Q: What does DFT-HSE06 give for a B interstitial (B_i) in monoclinic hafnia (charge 0, spin 1/2, about C1 symmetry, nucleus: Hf with 7 O at 2.04 to 2.24 Å, 3.22 Å from the atom with the most spin) (remark: hardly checked against measurements for such a metal; this charge is never the stable one; the orbital term is left out, and may be large; the isotropic part lacks core polarization)?
A: The A_iso(¹⁷⁷Hf) is 20.7 MHz and the ¹⁷⁷Hf anisotropic hyperfine parameter b (A∥ = a + 2b) is 1.05 MHz.

Task: estimate the HSE06-D3(BJ)//r2SCAN+rVV10 result for a full inhibitor layer of 3-hexyne (bound by hexyne + H* → C6H11*) on w-CoO(0001) with a bridging OH density of 5.7 × 10¹⁴ cm⁻² (Co native oxide model) (1.40 nm² cell, 2.8 molecules per nm²) (remark: r2SCAN+rVV10 missed its lab check on layers' densities and losses; this layer may not form).
Answer: mean ΔE_rxn per molecule -1.90 eV and reaction energy of putting back the most weakly held molecule -1.82 eV

Task: estimate the r2SCAN on HSE06 geometries result for a vacancy of Al next to a vacancy of N in wurtzite AlN (P63mc) (charge -1, spin 1/2, about Cs symmetry, nucleus: Al with 4 N at 1.87 to 1.93 Å, 5.05 Å from the atom with the most spin, mean of 2 alike).
Answer: ²⁷Al nuclear quadrupole coupling constant (NQCC) 5.11 MHz and atomic spin population (Voronoi partitioning) 0.004 electrons

Task: estimate the r2SCAN+rVV10 result for the reaction [S]* + Hf(OiPr)4 → OiPr* + [S]Hf(OiPr)3 (Hf(OiPr)4 = tetraisopropoxohafnium) at a full inhibitor layer of butanethiol (bound by BuSH → C4H9* + S* + ½ H2; 2.7 per nm²), less one molecule per cell, on bare tungsten(110) (1.48 nm² cell) (remark: not checked against measurements).
Answer: E(separated products) − E(separated reactants) 3.87 eV

Q: What does DFT-r2SCAN give for a vacancy of O in α-quartz SiO2 (P3221) (in its lowest form at each charge) (remark: not checked against measurements)?
A: The lowest principal elastic dipole moment at charge 0 (positive sign: defect expands the lattice) is -8.9 eV, the intermediate eigenvalue of the elastic dipole tensor in charge state 0 (positive for lattice expansion) is 0.7 eV and the P_1 in the 0 charge state (elastic dipole principal values ordered P_1 ≥ P_2 ≥ P_3, positive for dilatation of the crystal) is 2.1 eV.

Task: estimate the RPBE//rev-vdW-DF2 result for the reaction Ir(MeCp)(cod)* → Ir(cyclo[CCH2CH2CHCHCH2CH2CH])(MeCp)* + H* on Ir(111) precovered with 1.2 (MeCp) per nm² (1.61 nm² cell, cod: 1,5-cyclooctadiene) (remark: the barrier may be too high, as the path starts above the reactants' lowest state; any barrier to entering the layer is left out).
Answer: apparent activation barrier, referenced to the gas-phase reactant 2.91 eV

Q: What does r2SCAN+rVV10 give for a bilayer of α-In2Se3-type Ga2S3 (fourfold side down) in AbBcA BaAcB stacking (sites lettered from the bottom, anions in capitals)?
A: The d_int (distance between the layers' facing atomic planes) is 3.171 Å, the interlayer shear mode frequency in the rigid-layer approximation is 15.7 cm^-1 and the rigid-layer breathing mode frequency is 28.6 cm^-1.

Task: estimate the PBEsol ΔSCF on r2SCAN geometries result for a Rh interstitial (Rh_i) in alpha-aluminum oxide (charge +3, atom: O with 3 Al at 1.86 to 2.08 Å and 1 Rh at 1.95 Å, 1.9 Å from the defect) (remark: such values missed their lab check).
Answer: change in oxygen 1s binding energy from its perfect-crystal value 1.36 eV

Q: What does RPBE give for Cu at the coincidence-site interface joining Mo(110) to TiN(001) (one solute atom per 0.84 nm², matched at 12:10 surface cells, rotated by 26.2°, TiN strained by -1.9% and -4.1%) (remark: the same calculation in r2SCAN missed its lab check; an idealized interface, with no sites tried inside the TiN; the fracture surfaces are metastable)?
A: The Rice-Wang strengthening energy per solute atom (positive = strengthening, negative = embrittling), solute remaining on the TiN surface is 1.91 eV.

Task: estimate the rev-vdW-DF2//r2SCAN+rVV10 result for the etch step (*Ge)(*GeH)2GeH + HF(g) + NH3(g) → (*Ge)(*GeH)2GeF + H2(g) + NH3(g) (HF replacing H, with NH3 as the proton's relay) on Ge(110), with one H on each top Ge atom (1.36 nm² cell) (remark: r2SCAN+rVV10 missed its lab check on barriers).
Answer: reaction barrier measured from the adsorbed initial state 1.30 eV, E_TS (relative to separated reactants) 0.41 eV and transition-state energy relative to the adsorbed products 1.19 eV

Task: estimate the HISS result for interstitial H in amorphous In-Ga-Zn oxide (In:Ga:Zn = 5:1:6) (162-atom sample no. 3) (remark: a learned potential made the glass; the activation energy is too high, to judge by measurements; the highest saddle's energy is only estimated).
Answer: minimax barrier for long-range diffusion starting at the lowest-energy site, charge state +1 1.18 eV

Q: What does r2SCAN+rVV10 give for polar orthorhombic (Pca21) ZrO2 with Gd on 12.5% of the cation sites and F on 6.25% of the anion sites (stress-free, one quasi-random Zr28Gd4O60F4 cell, single domain, axis 1 the long one and 3 along the polarization as counted from fluorite)?
A: The clamped-ion piezoelectric constant e33 is 0.57 C/m², the ion-relaxation contribution to e33 is -1.99 C/m² and the C33 (clamped-ion) is 400 GPa.

Task: estimate the harmonic transition-state theory on optB88-vdW//rev-vdW-DF2 result for the surface reaction CH3CH(CH2)NCHCNC(CH2)CH2(a) → CH3CH(CH2)NCHCNCCH2(a) + CH2(a) over Ni-terminated Ni2Si(100) (δ phase, axes b < a < c) (remark: the same calculation in rev-vdW-DF2 missed its lab check on barriers).
Answer: decadic logarithm of the forward rate coefficient in s⁻¹ at 200 °C -1.5, decadic logarithm of the forward rate coefficient in s⁻¹ at 300 °C 0.9, decadic logarithm of the forward rate coefficient in s⁻¹ at 400 °C 2.7 and common logarithm of the rate constant of the back reaction in s⁻¹ per site, at 300 °C and unit coverages 7.8

Task: estimate the r2SCAN+rVV10 result for Ce-doped tetragonal HfO2 (P42/nmc) with 12.5% of the cation sites substituted (clamped to the polar phase's (001) plane at 0% biaxial strain, in its own lowest orientation, one quasi-random Hf28Ce4O64 cell) (remark: not checked against measurements; the tetragonal cell is distorted, and is tetragonal only on average).
Answer: average high-frequency dielectric constant ε_∞ 5.03

Q: What does harmonic transition-state theory on optB88-vdW//rev-vdW-DF2 give for the reaction Ir(CH2CHCH2)(CO)* → Ir(CH2CHCH2)* + CO* on Al/Ir-terminated IrAl(110) (remark: the same calculation in rev-vdW-DF2 missed its lab check on barriers)?
A: The decadic logarithm of the forward rate coefficient in s⁻¹ at 200 °C is 6.4, the decadic logarithm of the forward rate coefficient in s⁻¹ at 300 °C is 7.5, the decadic logarithm of the forward rate coefficient in s⁻¹ at 400 °C is 8.2 and the common logarithm of the rate constant of the back reaction in s⁻¹ per site, at 300 °C and unit coverages is 7.2.

Q: What does rev-vdW-DF2 give for SiHF adsorbed on Ni/Si-terminated NiSi(111) (remark: this method missed its lab check)?
A: The ΔE_f (vs. HF(g), SiH4(g), H2(g)) is -1.90 eV.

Task: estimate the r2SCAN+rVV10 + transition-state theory with a kT/h prefactor result for V_O near the interface of m-HfO2 (001) over amorphous SiO2 (6.0 Å into the amorphous SiO2 from interface 1, total charge 0, reaction: Si-Si + H2O → Si-OH + H-Si) (remark: one path at one site in one model; may include a change elsewhere in the stack; not checked against measurements).
Answer: log10(k_f/s⁻¹) with zero-point energy correction at 125 °C -8.0, log10(k_f/s⁻¹) with zero-point energy correction at 400 °C 0.8, decadic logarithm of the ZPVE-corrected rate constant of the reverse reaction in s⁻¹ at 125 °C -17.0 and decadic logarithm of the ZPVE-corrected rate constant of the reverse reaction in s⁻¹ at 400 °C -4.6

Task: estimate the r2SCAN+rVV10 result for a shorted capacitor of polar (Pca21) Hf0.5Zr0.5O2 (001) between Ti-ended TiN(111) electrodes (8 cation planes thick, ordered alloy, rock-salt TiN strained to fit the film, abrupt single-domain model, polarization counted from cubic fluorite, with 1 O removed for each outermost cation at its top interface, polarized toward the top interface) (remark: not checked against measurements; an energy is sensitive to spin; the reference film became distorted at an interface; includes any change in the interface's reconstruction).
Answer: energy relative to the stoichiometric interface (O2 reference at 0 K, uncorrected) 5.72 eV per O removed

Task: estimate the r2SCAN+rVV10 result for free-standing pristine monolayer GaSe.
Answer: vacuum-referenced HOMO energy -6.15 eV and lowest unoccupied molecular orbital (LUMO) energy with respect to vacuum -3.47 eV

Task: estimate the B2GP-PLYP-D3(BJ)//ωB97X-D3(BJ) result for AlH(NH2)2 → AlH(NH2) + NH2 (gas phase) (remark: not checked against measurements).
Answer: 0 K bond dissociation energy 4.57 eV

Q: What does DFT (LDA) give for rutile TiO2 ((110) film clamped to the lattice of RhO2, space group Cmm2, the ideal rutile cell's axes a ≤ b) (remark: not checked against measurements; undoped rutile TiO2 comes out much too soft)?
A: The mean Ti polar displacement along the a axis is 0.000 Å, the average b-axis polar displacement of titanium atoms is 0.000 Å and the average polar displacement of Ti along c is 0.119 Å.

Q: What does ωB97M-V without VV10//ωB97X-D3(BJ) give for gaseous SnMe(OH)3 (name: trihydroxo(methyl)tin) (remark: not checked against measurements)?
A: The static electronic polarizability (α_xx + α_yy + α_zz)/3 is 9.29 Å3.

Task: estimate the one-shot HSE06 on r2SCAN+rVV10 orbitals and geometries result for a free-standing (01-11) film of 6 cation layers cut from hexagonal (P-3m1) La2O3 (indexed on a 3.9 × 3.9 × 6.1 Å cell, 2×1 cell, with 3 × (O replaced by NH) on each face per 55 Å² cell) (remark: not checked against measurements; sensitive to the arrangement of H; the k-mesh can miss a band edge).
Answer: ionisation energy (mean of both faces) 4.59 eV, EA (average of both surfaces) 1.09 eV and theoretical band-gap energy (counting any surface states) 3.50 eV

Q: What does scalar-relativistic MP2 give for a neutral Ni atom interacting with a neutral Zn atom in vacuum (lowest electronic state found, classical scattering by the repulsive part of the potential, by centre-of-mass energy) (remark: not checked against measurements; far from CCSD(T), as second order isn't enough)?
A: The cross section for momentum transfer at an energy of 100 eV is 3.52 Å² and the cross section for momentum transfer at an energy of 300 eV is 2.20 Å².

Task: estimate the DFT-HSE06 result for a Li-for-Zn substitution (Li_Zn) in zinc(II) oxide (ZnO) (net spin 1 μB at charge 0 and 0 μB at charge -1) (remark: this level is far from its measurements; such barriers missed their lab check, and real ones can be far lower).
Answer: classical barrier to electron trapping by the defect in charge state 0, from configuration-coordinate curves 0.38 eV

Task: estimate the PBE0-D3(BJ)//ωB97X-D3(BJ) result for the gas-phase ion-pair formation e⁻ + Ta(NtBu)(OH)3 → Ta(NtBu)(OH)2⁺ + OH⁻ + e⁻ (remark: not checked against measurements).
Answer: reaction threshold energy from thermochemistry at 0 K 10.58 eV

Task: estimate the DFT-r2SCAN result for an O atom (bonded to 1 Ga and 3 Zn; 2.59 Å from the defect) at interstitial H (charge +1; as a hydroxyl; nearest metals Zn at 2.3 Å, Zn at 2.4 Å, Zn at 2.4 Å, Zn at 2.6 Å and Zn at 2.7 Å) in a-In–Ga–Zn–O with cation ratio In:Ga:Zn = 1:1:4 (remark: such values missed their lab check; a learned potential made the glass; includes a lasting rearrangement of the glass).
Answer: C_Q(¹⁷O) 2.38 MHz and EFG tensor asymmetry 0.50

Task: estimate the DD-RSH-CAM result for an Y-for-Ga substitution (Y_Ga) in gallium(III) arsenide (GaAs) (remark: a further charge may be stable).
Answer: only stable charge state 0.00 e

Task: estimate the binary-encounter-Bethe (BEB) theory on Hartree-Fock orbitals with an ωB97M-V threshold result for gaseous ScI2(OH) (name: hydroxodiiodoscandium) (remark: not checked against measurements; Hartree-Fock's electronic state may differ from DFT's).
Answer: maximum total electron-impact ionization cross section 15.5 Å² and incident electron energy at maximum ionization cross section 58 eV

Q: What does ωB97M-V/C-PCM//B3LYP-D4 give for HF2⁻-induced Ge–O bond breaking in the oxidized-SiGe model compound Ge(OH)3-OSi(OH)3 in water (3 further explicit waters, etchant at 1 mol/L, associative path) (remark: this method missed its lab check; the change with temperature is unreliable)?
A: The log10(k_Eyring/s⁻¹) per bond at 80 °C with 1 mol/L etchant is 8.5.

Task: estimate the harmonic transition-state theory on RPBE//rev-vdW-DF2 result for the dissociation of adsorbed AlHI into adsorbed AlI and H on Cu(111).
Answer: common logarithm of the rate constant of the back reaction in s⁻¹ per site, at 300 °C and unit coverages 10.6

Q: What does DFT-r2SCAN give for an O atom (bonded to 3 In and 1 Zn; 3.97 Å from the defect) at interstitial H (charge -1; as H on metal; nearest metals Zn at 1.7 Å, In at 1.9 Å, In at 2.9 Å, Zn at 3.1 Å and In at 3.5 Å) in a-In–Ga–Zn–O with cation ratio In:Ga:Zn = 5:1:3 (remark: such values missed their lab check; a learned potential made the glass; usually not the lowest form at this charge; includes a lasting rearrangement of the glass)?
A: The C_Q(¹⁷O) is 2.75 MHz and the EFG tensor asymmetry is 0.33.